Relaxed structures from a DFT study of As on Ga's site at the Ga core of the perfect 60° dislocation in GaP (F-43m)

They can include metastable forms and reference structures, such as a clean host or a free molecule. Learned potentials proposed many of the starting structures, and made any amorphous part.

Carriers that the clean core traps (288 Ga and 288 P atoms, charge -1, net moment 1 μB), relaxed in r2SCAN:
576
Lattice="18.2202 -18.9769 -0.8794 21.7806 18.9769 0.4988 0 0 15.4207" pbc="T T T"
P 23.848 -0.409 -0.22
P 22.12 -3.562 0.003
Ga 17.617 -2.767 -0.013
Ga 24.337 -2.75 0.007
P 20.066 -6.721 0.146
Ga 22.284 -5.929 0.126
P 15.468 -3.606 0.069
P 19.855 -16.206 0.188
Ga 15.499 -15.42 0.242
Ga 22.143 -15.41 0.189
P 22.299 -13.036 0.217
Ga 24.572 -12.274 0.236
Ga 17.862 -12.249 0.244
P 17.904 -9.888 0.246
P 24.622 -9.877 0.214
Ga 20.12 -9.087 0.204
P 26.88 -6.644 0.19
Ga 15.633 -5.954 0.203
P 29.172 -3.287 0.168
P 15.648 -13.06 0.302
Ga 26.877 -9.066 0.253
Ga 29.135 -5.746 0.252
P 10.661 -0.659 0.266
Ga 13.522 -9.123 0.36
P 13.468 -6.794 0.361
Ga 11.185 -2.928 0.386
P 11.326 -9.9 0.483
Ga 31.635 -2.627 0.455
Ga 9.106 -6.132 0.589
P 38.905 -0.419 0.623
Ga 34.576 0.416 0.641
P 6.883 -6.784 0.695
P 9.096 -3.843 0.708
P 32.275 -0.314 0.666
Ga 4.984 -2.747 0.843
P 35.06 2.755 0.8
Ga 33.113 6.762 0.925
P 5.524 -0.428 1.035
Ga 7.871 0.3 1.044
Ga 1.181 0.424 1.004
Ga 30.894 3.8 0.969
P 30.889 6.101 1.028
P 8.49 2.633 1.107
Ga 28.666 9.878 1.128
P 28.734 3.016 1.166
Ga 10.911 3.321 1.232
P 10.88 5.778 1.213
Ga 26.494 6.815 1.222
P 13.132 9.088 1.233
P 26.457 9.139 1.229
P 24.335 5.948 1.318
Ga 13.125 6.662 1.284
P 19.874 9.079 1.333
Ga 15.389 9.878 1.302
Ga 22.09 9.885 1.311
P 22.147 12.247 1.336
P 15.453 12.269 1.303
Ga 17.724 13.036 1.348
Ga 24.361 13.071 1.3
P 15.621 2.729 1.413
Ga 17.837 3.543 1.443
Ga 24.47 3.594 1.379
P 17.693 5.915 1.362
Ga 19.912 6.712 1.361
P 17.923 15.403 1.402
P 24.535 15.427 1.375
Ga 20.208 16.215 1.414
P 13.862 -0.511 1.498
P 22.315 2.753 1.462
Ga 16.01 0.37 1.596
P 20.524 -0.42 1.682
P 27.16 -0.338 1.704
Ga 22.695 0.405 1.669
P 18.757 -3.571 1.936
Ga 20.945 -2.767 1.902
Ga 29.087 0.85 1.916
P 25.574 -3.508 1.978
Ga 14.346 -2.81 1.978
Ga 27.832 -2.643 2.024
Ga 18.786 -15.405 2.124
Ga 21.192 -12.244 2.146
P 21.242 -9.872 2.134
Ga 23.483 -9.086 2.131
P 16.744 -6.742 2.131
P 23.447 -6.705 2.069
Ga 18.933 -5.931 2.065
Ga 25.684 -5.889 2.094
P 16.542 -16.23 2.156
P 18.952 -13.04 2.164
Ga 14.591 -12.245 2.244
P 27.997 -9.912 2.199
Ga 16.805 -9.095 2.178
P 30.267 -6.611 2.21
P 14.611 -9.903 2.273
Ga 12.37 -6.032 2.305
Ga 32.558 -5.883 2.345
P 12.256 -3.713 2.292
Ga 10.225 -9.161 2.433
P 32.722 -3.499 2.39
P 10.201 -6.855 2.49
Ga 35.069 -2.752 2.455
Ga 5.843 -5.967 2.646
P 35.596 -0.419 2.559
Ga 37.874 0.402 2.559
Ga 31.365 0.671 2.637
P 5.932 -3.629 2.745
Ga 8.144 -2.97 2.675
Ga 34.088 3.633 2.75
P 34.17 5.964 2.831
P 2.214 -0.395 2.927
P 31.889 2.951 2.865
P 8.763 -0.703 2.997
Ga 4.504 0.414 2.959
P 5.013 2.754 2.994
Ga 7.364 3.477 3.029
P 7.466 5.876 3.05
Ga 29.797 6.831 2.981
P 29.771 9.142 3.034
Ga 27.657 3.767 3.117
P 27.598 6.081 3.135
Ga 9.75 6.632 3.12
Ga 12.008 9.932 3.14
P 12.171 2.613 3.198
P 14.302 5.889 3.234
Ga 23.229 6.736 3.248
P 16.519 9.079 3.239
P 23.184 9.092 3.232
Ga 25.375 9.919 3.169
P 25.411 12.259 3.212
Ga 12.619 0.241 3.316
P 25.575 2.8 3.313
Ga 14.407 3.497 3.301
P 21.036 5.922 3.294
Ga 16.542 6.697 3.276
Ga 18.76 9.868 3.259
P 18.826 12.239 3.273
Ga 21.066 13.043 3.272
P 21.265 15.407 3.332
Ga 23.511 16.243 3.317
P 19 2.75 3.395
Ga 21.19 3.56 3.374
P 17.19 -0.426 3.569
P 23.846 -0.409 3.636
Ga 19.365 0.394 3.57
Ga 25.989 0.469 3.589
Ga 17.617 -2.767 3.842
P 15.468 -3.606 3.924
P 22.12 -3.562 3.858
Ga 24.337 -2.751 3.863
P 19.856 -16.206 4.044
Ga 22.144 -15.41 4.045
P 20.065 -6.721 4.001
P 26.88 -6.644 4.046
Ga 22.283 -5.93 3.981
P 29.172 -3.286 4.024
Ga 15.5 -15.42 4.097
P 22.299 -13.036 4.073
Ga 24.572 -12.274 4.091
Ga 17.863 -12.25 4.099
P 17.904 -9.888 4.101
P 24.622 -9.877 4.069
Ga 20.12 -9.087 4.059
Ga 26.877 -9.066 4.108
Ga 15.633 -5.954 4.058
Ga 29.135 -5.745 4.108
P 10.661 -0.658 4.121
P 15.649 -13.06 4.157
Ga 13.522 -9.123 4.215
P 13.468 -6.794 4.216
Ga 11.185 -2.928 4.241
P 11.326 -9.901 4.338
Ga 31.637 -2.627 4.31
Ga 9.106 -6.132 4.444
P 38.908 -0.419 4.479
P 32.283 -0.316 4.522
Ga 34.581 0.415 4.497
P 6.883 -6.783 4.55
P 9.096 -3.843 4.563
Ga 4.983 -2.747 4.698
P 35.062 2.754 4.656
Ga 30.891 3.799 4.828
Ga 33.112 6.761 4.78
P 5.523 -0.428 4.89
Ga 7.871 0.3 4.9
Ga 1.182 0.424 4.86
P 30.889 6.1 4.885
P 8.49 2.633 4.963
P 28.732 3.015 5.032
Ga 28.666 9.88 4.983
Ga 10.911 3.321 5.087
P 10.88 5.778 5.068
Ga 13.125 6.662 5.139
Ga 26.491 6.819 5.073
P 13.132 9.088 5.088
P 26.456 9.142 5.082
Ga 24.469 3.593 5.234
P 17.694 5.915 5.217
P 24.334 5.948 5.172
Ga 19.912 6.712 5.217
P 19.874 9.079 5.188
Ga 15.389 9.878 5.158
Ga 22.09 9.885 5.166
P 22.147 12.248 5.191
P 15.453 12.268 5.159
Ga 17.724 13.035 5.203
Ga 24.361 13.071 5.155
P 24.535 15.427 5.23
P 15.621 2.729 5.269
P 22.314 2.754 5.316
Ga 17.837 3.543 5.299
P 17.925 15.403 5.257
Ga 20.209 16.215 5.269
P 13.862 -0.511 5.353
P 20.521 -0.421 5.536
Ga 16.011 0.37 5.451
Ga 22.69 0.405 5.523
P 27.16 -0.337 5.562
P 18.756 -3.572 5.791
P 25.573 -3.508 5.834
Ga 14.346 -2.81 5.833
Ga 20.944 -2.768 5.757
Ga 29.089 0.846 5.784
P 23.447 -6.705 5.925
Ga 18.933 -5.932 5.92
Ga 25.683 -5.889 5.949
Ga 27.831 -2.64 5.879
P 16.543 -16.23 6.011
Ga 18.787 -15.405 5.979
P 18.952 -13.04 6.02
Ga 21.192 -12.244 6.001
P 21.242 -9.872 5.989
Ga 16.805 -9.095 6.033
Ga 23.482 -9.086 5.987
P 16.743 -6.742 5.986
Ga 14.591 -12.245 6.099
P 14.611 -9.903 6.128
P 27.997 -9.912 6.054
P 30.267 -6.611 6.065
P 12.256 -3.712 6.147
Ga 12.371 -6.032 6.16
Ga 32.559 -5.883 6.2
P 32.724 -3.5 6.244
Ga 10.225 -9.16 6.288
P 10.201 -6.854 6.345
Ga 35.071 -2.752 6.31
P 35.603 -0.421 6.413
Ga 37.878 0.402 6.414
Ga 5.843 -5.967 6.502
Ga 8.144 -2.97 6.53
Ga 31.368 0.666 6.492
P 5.932 -3.628 6.601
Ga 34.088 3.631 6.605
P 31.889 2.948 6.72
P 34.17 5.964 6.686
P 2.213 -0.395 6.783
Ga 4.504 0.414 6.815
P 5.013 2.754 6.85
Ga 29.795 6.834 6.835
P 8.763 -0.703 6.852
Ga 7.364 3.477 6.885
P 7.466 5.876 6.905
P 29.771 9.145 6.888
Ga 27.65 3.784 6.964
P 27.593 6.094 6.989
Ga 9.751 6.632 6.975
Ga 12.008 9.932 6.996
Ga 25.376 9.918 7.025
P 12.171 2.613 7.053
P 14.302 5.889 7.089
P 21.037 5.922 7.149
Ga 16.542 6.697 7.132
Ga 23.23 6.736 7.103
P 16.519 9.079 7.094
P 23.184 9.092 7.087
Ga 18.76 9.868 7.115
P 18.825 12.239 7.129
P 25.411 12.259 7.067
Ga 21.066 13.044 7.128
Ga 12.619 0.242 7.171
P 25.575 2.801 7.167
Ga 14.408 3.497 7.156
Ga 21.19 3.56 7.229
P 21.264 15.407 7.188
Ga 23.511 16.243 7.172
P 19 2.75 7.25
P 17.19 -0.425 7.425
Ga 19.365 0.394 7.426
Ga 25.979 0.465 7.438
P 23.836 -0.41 7.49
P 22.119 -3.563 7.713
Ga 17.617 -2.767 7.697
Ga 24.335 -2.75 7.717
Ga 22.283 -5.93 7.836
P 15.468 -3.606 7.78
P 19.856 -16.207 7.899
Ga 22.143 -15.41 7.9
P 22.299 -13.036 7.928
Ga 24.572 -12.274 7.946
P 24.622 -9.877 7.924
Ga 20.119 -9.087 7.914
P 20.065 -6.721 7.856
P 26.881 -6.643 7.9
Ga 15.633 -5.954 7.914
P 29.174 -3.285 7.878
Ga 15.5 -15.42 7.952
P 15.649 -13.06 8.012
Ga 17.863 -12.25 7.954
P 17.904 -9.888 7.956
Ga 26.877 -9.066 7.963
Ga 29.136 -5.743 7.962
P 10.662 -0.658 7.976
Ga 13.522 -9.122 8.07
P 13.468 -6.793 8.072
Ga 11.185 -2.928 8.096
P 11.326 -9.899 8.193
Ga 31.641 -2.626 8.163
Ga 9.106 -6.132 8.299
P 38.906 -0.419 8.337
Ga 34.587 0.413 8.349
P 6.883 -6.783 8.406
P 9.096 -3.843 8.418
P 32.296 -0.318 8.373
P 35.063 2.753 8.51
Ga 4.984 -2.747 8.553
Ga 33.112 6.763 8.634
P 5.524 -0.428 8.745
Ga 1.181 0.424 8.716
Ga 30.891 3.805 8.678
P 30.889 6.105 8.738
Ga 7.871 0.3 8.755
P 8.49 2.633 8.818
Ga 28.666 9.88 8.839
P 28.725 3.038 8.876
Ga 10.911 3.321 8.943
P 10.88 5.778 8.923
Ga 26.491 6.82 8.932
P 13.132 9.088 8.943
P 26.456 9.143 8.94
P 24.334 5.949 9.028
Ga 13.125 6.662 8.994
P 19.874 9.079 9.043
Ga 15.389 9.878 9.013
Ga 22.091 9.885 9.021
P 22.147 12.248 9.046
P 15.453 12.269 9.015
Ga 24.361 13.071 9.01
P 15.621 2.729 9.124
Ga 24.469 3.594 9.086
P 17.694 5.915 9.073
Ga 19.912 6.712 9.072
Ga 17.724 13.036 9.059
P 17.924 15.403 9.114
P 24.535 15.427 9.085
Ga 20.208 16.216 9.125
P 13.862 -0.511 9.208
P 22.314 2.754 9.172
Ga 17.837 3.543 9.154
Ga 16.011 0.37 9.306
P 20.521 -0.421 9.393
P 27.153 -0.336 9.407
Ga 22.69 0.405 9.38
Ga 29.096 0.841 9.496
P 18.756 -3.572 9.647
Ga 20.944 -2.768 9.612
P 25.573 -3.507 9.687
Ga 14.346 -2.81 9.688
Ga 27.828 -2.638 9.728
Ga 18.786 -15.405 9.835
P 21.242 -9.872 9.844
Ga 23.482 -9.086 9.842
P 16.743 -6.742 9.841
P 23.447 -6.705 9.779
Ga 18.933 -5.932 9.776
Ga 25.683 -5.888 9.804
P 16.542 -16.23 9.867
P 18.951 -13.04 9.875
Ga 21.192 -12.244 9.856
P 27.997 -9.912 9.909
Ga 16.805 -9.095 9.889
P 30.267 -6.611 9.92
Ga 14.59 -12.246 9.954
P 14.611 -9.904 9.983
Ga 12.37 -6.032 10.016
P 12.256 -3.712 10.002
Ga 10.225 -9.161 10.143
Ga 32.558 -5.882 10.057
P 32.721 -3.499 10.102
P 10.201 -6.855 10.2
Ga 35.068 -2.751 10.166
P 35.595 -0.419 10.274
Ga 37.873 0.402 10.273
Ga 31.341 0.666 10.322
Ga 5.843 -5.967 10.357
Ga 8.144 -2.97 10.385
P 5.932 -3.628 10.456
Ga 34.084 3.63 10.456
P 34.169 5.963 10.54
P 2.214 -0.396 10.639
P 31.885 2.944 10.569
P 8.763 -0.703 10.708
Ga 4.504 0.414 10.671
P 5.013 2.754 10.705
Ga 7.364 3.477 10.74
Ga 29.795 6.834 10.691
P 29.771 9.144 10.744
Ga 27.651 3.776 10.82
P 7.466 5.876 10.76
P 27.595 6.089 10.845
Ga 9.75 6.632 10.83
P 12.171 2.613 10.908
P 14.302 5.889 10.944
P 16.519 9.079 10.95
P 23.184 9.092 10.942
Ga 12.008 9.932 10.851
Ga 25.375 9.92 10.881
P 25.411 12.26 10.923
Ga 12.619 0.242 11.026
P 25.573 2.803 11.022
Ga 14.408 3.497 11.012
P 21.036 5.923 11.005
Ga 16.542 6.697 10.987
Ga 23.229 6.736 10.958
Ga 18.76 9.868 10.97
P 18.826 12.239 10.984
Ga 21.066 13.043 10.983
P 21.264 15.407 11.044
Ga 23.511 16.243 11.027
P 19 2.75 11.106
Ga 21.19 3.56 11.084
P 17.19 -0.425 11.281
P 23.846 -0.407 11.346
Ga 19.365 0.394 11.282
Ga 25.989 0.473 11.288
P 15.468 -3.606 11.635
P 22.12 -3.562 11.569
Ga 17.617 -2.767 11.553
Ga 24.336 -2.749 11.572
P 20.066 -6.721 11.711
Ga 22.283 -5.929 11.691
P 29.17 -3.286 11.731
P 19.856 -16.207 11.754
Ga 15.497 -15.421 11.807
Ga 22.143 -15.41 11.755
P 22.299 -13.036 11.783
Ga 24.572 -12.274 11.801
Ga 17.862 -12.25 11.809
P 17.904 -9.888 11.811
P 24.622 -9.877 11.779
Ga 20.12 -9.087 11.769
Ga 26.876 -9.066 11.818
P 26.88 -6.644 11.755
Ga 15.633 -5.954 11.769
Ga 29.134 -5.745 11.817
P 10.662 -0.658 11.831
P 15.648 -13.06 11.867
Ga 13.522 -9.123 11.925
P 13.468 -6.794 11.927
P 11.326 -9.9 12.048
Ga 11.185 -2.928 11.951
Ga 31.632 -2.625 12.019
Ga 9.106 -6.132 12.155
P 38.906 -0.419 12.192
P 32.261 -0.308 12.222
Ga 34.566 0.417 12.205
P 6.883 -6.783 12.261
P 9.096 -3.843 12.273
Ga 4.984 -2.747 12.408
P 35.058 2.755 12.364
Ga 30.896 3.801 12.53
Ga 33.113 6.762 12.489
P 5.524 -0.428 12.601
Ga 7.871 0.3 12.61
Ga 1.181 0.424 12.572
P 30.89 6.101 12.592
P 8.49 2.633 12.673
P 28.733 3.027 12.73
Ga 28.666 9.88 12.694
Ga 10.911 3.321 12.798
P 10.88 5.778 12.778
Ga 13.125 6.662 12.849
Ga 26.492 6.819 12.786
P 13.132 9.088 12.798
P 26.456 9.142 12.795
Ga 24.468 3.595 12.943
P 17.694 5.915 12.928
P 24.335 5.949 12.883
Ga 19.912 6.712 12.927
P 19.874 9.079 12.898
Ga 15.389 9.878 12.868
Ga 22.091 9.885 12.877
P 22.147 12.247 12.902
P 15.453 12.269 12.87
Ga 17.724 13.036 12.914
Ga 24.361 13.071 12.866
P 24.535 15.426 12.941
P 15.621 2.729 12.979
P 22.314 2.754 13.027
Ga 17.837 3.543 13.009
P 17.923 15.403 12.969
Ga 20.208 16.215 12.98
P 13.862 -0.511 13.064
P 20.523 -0.42 13.248
Ga 16.011 0.37 13.162
Ga 22.693 0.405 13.234
P 27.159 -0.336 13.264
P 18.757 -3.571 13.502
P 25.574 -3.507 13.542
Ga 14.346 -2.81 13.544
Ga 20.944 -2.767 13.467
Ga 29.084 0.859 13.46
P 23.447 -6.704 13.635
Ga 18.933 -5.931 13.631
Ga 27.831 -2.642 13.587
P 16.54 -16.23 13.721
Ga 18.785 -15.405 13.689
P 18.951 -13.04 13.73
Ga 21.192 -12.244 13.711
P 21.242 -9.872 13.699
Ga 16.805 -9.095 13.744
Ga 23.483 -9.086 13.697
P 16.743 -6.742 13.697
Ga 25.684 -5.889 13.659
Ga 14.591 -12.245 13.809
P 14.611 -9.903 13.838
P 27.997 -9.912 13.764
P 30.267 -6.61 13.775
Ga 12.37 -6.032 13.871
Ga 32.558 -5.881 13.911
P 12.256 -3.713 13.857
Ga 10.225 -9.161 13.999
P 32.72 -3.497 13.955
Ga 35.068 -2.751 14.02
P 10.201 -6.855 14.056
P 35.589 -0.418 14.123
Ga 37.87 0.402 14.125
Ga 5.843 -5.967 14.212
Ga 8.144 -2.97 14.24
Ga 31.357 0.672 14.199
P 5.932 -3.629 14.311
Ga 34.088 3.633 14.314
P 31.889 2.951 14.428
P 34.17 5.965 14.396
P 2.214 -0.395 14.494
Ga 4.504 0.414 14.526
Ga 29.797 6.832 14.545
P 8.763 -0.703 14.563
P 5.013 2.754 14.56
Ga 7.365 3.477 14.595
P 7.466 5.876 14.615
P 29.772 9.143 14.599
Ga 27.653 3.774 14.675
P 27.597 6.087 14.699
Ga 9.751 6.632 14.685
Ga 12.008 9.932 14.706
Ga 25.376 9.918 14.737
P 12.171 2.613 14.763
P 14.302 5.889 14.799
Ga 16.542 6.697 14.842
Ga 23.23 6.736 14.814
P 16.519 9.079 14.805
P 23.184 9.092 14.798
Ga 18.76 9.868 14.825
P 18.826 12.238 14.839
P 25.411 12.259 14.779
Ga 21.066 13.043 14.838
Ga 12.619 0.241 14.882
P 25.574 2.803 14.877
Ga 14.407 3.497 14.867
Ga 21.19 3.56 14.94
P 21.037 5.922 14.86
P 21.265 15.406 14.899
Ga 23.511 16.243 14.882
P 19.001 2.75 14.961
P 17.191 -0.425 15.136
Ga 19.366 0.395 15.137
Ga 25.989 0.474 15.149
